Computed values

Q: What does r2SCAN give for the Σ99 (7 7 10)[1-10] symmetric tilt grain boundary in bcc W?
A: The shortest W-W contact is 2.46 Å.